Computed values

Compound	Symmetry	Method	ΘD (elastic) [K]
ZrTiAu	I4mm	DFT-LDA	294.5
WRh3Al4	Pmmm	HSE	497.9
NbVMo2	F-43m	GGA-PBEsol	405.9
MgLaAuP2	P3m1	DFT-LDA	306.0
ScCuSe2	P-42_1m	GAM	259.1
Al2BAs2Sb	Imm2	PET-OMat-S+D3(BJ) (machine-learned potential)	391.0
CaSn3Te4	Pm-3m	DFT-LDA	222.7
CaLa2AgAl3Ge2	Amm2	GGA-PBEsol	325.9